DFT results

## Ga5AlP6 [C222]
PBEsol+D3(BJ) results
remark: doubtful
electron effective mass: 0.31 electron masses